| Crystal | System | Theory | Remark | Result |
|---|---|---|---|---|
| ZnEt2 adsorbed on GaAs(100)-(2×2), ending in As dimers with one H each | adsorbed as the whole molecule, 0.78 per square nanometre | r2SCAN+rVV10 | - | shortest Zn-As bond length between adsorbate and surface 2.95 angstrom; largest Zn-C bond length change upon adsorption 0.013 angstrom |
| a-In–Ga–Zn–O with cation ratio In:Ga:Zn = 2:3:1 | Ga atom (bonded to 4 O; 3.69 Å from the defect) at an O vacancy holding one H (charge +1; as H on metal; the missing O was bonded to 2 Ga and 1 Zn; nearest metals Ga at 1.7 Å, Ga at 1.7 Å, Zn at 2.6 Å, Ga at 3.5 Å and Zn at 3.5 Å) | r2SCAN | not checked against measurements; a learned potential made the glass; includes a lasting rearrangement of the glass; without the cell's charged background, about 0.2 eV higher per unit of positive charge; with the core hole its sign may differ | Ga 1s XPS binding energy shift (initial-state approximation) referenced to the mean of all Ga sites in the defect-free film 0.15 eV; Ga 1s binding energy shift in the initial-state approximation, relative to the same atom without the defect 0.05 eV |